Computed values

r2SCAN gives Y2Ru3Ga (space group R-3m) an yttrium 4d density of states at the Fermi energy per eV per yttrium atom of 0.41, a ruthenium 4d density of states at the Fermi energy per eV per ruthenium atom of 0.65, a gallium 4s density of states at the Fermi energy per eV per gallium atom of 0.051 and a gallium 4p density of states at the Fermi energy per eV per gallium atom of 0.28.
r2SCAN+rVV10 shifted to the HSE06 gap gives CuGaI4 (space group I-4, No. 82) an ordinary-ray index of refraction at a wavelength of 589 nm of 2.31 and a refractive index n in the crystallographic c direction at λ = 589 nm of 2.37.
r2SCAN predicts that BaSr2AlO4F (space group I4/mcm) has an energy separation ΔE to the next valence band of 0.14 eV.
r2SCAN shifted to the HSE06 gap gives LaScNpO6 (space group P-31c, No. 163) a direct absorption edge (α = 1 μm⁻¹) of 3.96 eV, a theoretical energy difference ΔE (absorption onset minus band gap) of 0.10 eV, a direct absorption edge (α = 10 μm⁻¹) of 4.91 eV, an α_dir(589 nm) of 0.00 per μm and an ideal solar conversion efficiency of a 0.5 micron thick PV cell without phonon-assisted absorption of 0.0 %.
r2SCAN predicts that YMgAg4 (space group C2/m, No. 12) has a stiffness coefficient c11 of 125 GPa, a stiffness coefficient c12 of 72.8 GPa, a stiffness coefficient c13 of 58.3 GPa, a stiffness coefficient c22 of 88.1 GPa, a stiffness coefficient c23 of 67.1 GPa and a stiffness coefficient c33 of 101 GPa.
r2SCAN+U predicts that Mn3OF5 (space group C2/m) has a modulus of rigidity of 36.4 GPa, an elastic modulus of 98.3 GPa, a Poisson's ratio ν of 0.35, a density ρ of 4.18 g/cm³, a bulk modulus under hydrostatic loading of 109 GPa and a universal anisotropy of 2.6.
r2SCAN shifted to the HSE06 gap predicts that Li2AcInS4 (space group I-42m, No. 121) has an ordinary-ray index of refraction at a wavelength of 589 nm of 2.41 and a refractive index n in the crystallographic c direction at λ = 589 nm of 2.37.
r2SCAN shifted to the HSE06 gap predicts that MnSiN2 (space group Pna21, No. 33) has a direct absorption edge (α = 1 μm⁻¹) of 4.37 eV, a theoretical energy difference ΔE (absorption onset minus band gap) of 0.49 eV, a direct absorption edge (α = 10 μm⁻¹) of 4.61 eV, an α_dir(589 nm) of 0.00 per μm and an ideal solar conversion efficiency of a 0.5 micron thick PV cell without phonon-assisted absorption of 0.0 %.